| crystal | space group | theory | remark | formation energy [eV per atom] |
|---|---|---|---|---|
| HfV3O8 | P2/m | LAK | doubtful: it includes the strain energy of another functional's geometry | -2.95 |
| TaZr2C3 | P-6m2 | DFT (PBEsol) | - | -0.57 |